First-principles data

With DFT-r2SCAN, we obtain for V_Mn⁰ in MnIr₈ (I4/mmm, no. 139) (Mn-rich conditions) an E_form of 3.33 eV.
Calculations on Va_V⁰ in TiV₂O₄ (Fd3̄m, no. 227) (V-rich conditions) with r2SCAN+U yield an E_form of 1.54 eV.